Computed values

Crystal & System & Theory & Remark & Sixth-layer segregation energy, referenced to the ninth layer, negative if favourable [eV] \\
\hline
clean Si(001)-2×1, strained by −3.0% in its plane & neutral Bi atom on Si's site, 2.22 nm² cell & RPBE//r²SCAN+rVV10 & r2SCAN+rVV10 missed its lab check; may include the trapping of the dopant's carrier & -0.11 \\